gas-phase reaction SiH3Ph → SiH2 + C6H6
functional: transition-state theory on ωB97M-V//PBE0-D3(BJ)
remark: not checked against measurements
log10(k∞/s⁻¹) at 200 °C: -17.9
log10(k∞/s⁻¹) at 300 °C: -12.4
log10(k∞/s⁻¹) at 400 °C: -8.6

gas-phase reaction HfCl3(OiPr) → HfHCl3 + Me2CO
functional: transition-state theory on ωB97M(2)//ωB97M-V
remark: not checked against measurements; the saddle lies below the separated products
log10(k∞/s⁻¹) at 400 °C: -2.2